Computed values

Compound & Space group & Functional & Remark & Highest optical phonon frequency at Γ [cm-1] \\
\hline
Au2AlSn & P-6m2 & SevenNet-0 (machine-learned potential) & doubtful: it relaxed to a cell whose proportions differ from the given one's by over 8%; without LO-TO splitting & 166 \\
IrNi₂Au & Pmmm & DFT-PBE & without LO-TO splitting & 229 \\
ordered In₀.₇₅Ga₀.₂₅Te & P1̄ & PET-OMat-S (machine-learned potential) & without LO-TO splitting & 116 \\
AgCu₂Al₃ & C2 & EAM (force field) & without LO-TO splitting & 305 \\
ordered RuGe₀.₅Si₀.₅ & P2₁ & DFT-PBE & without LO-TO splitting & 413 \\
Zr₄CN & Cmmm & DFT-PBEsol & without LO-TO splitting & 595 \\
Ni₂GaAs & Pmn2₁ & MACE-MPA-0 (machine-learned potential) & without LO-TO splitting & 234 \\
ordered GaAs₀.₈Sb₀.₂ & R3m & PET-MAD-S 1.6+D3(BJ) (machine-learned potential) & without LO-TO splitting & 277 \\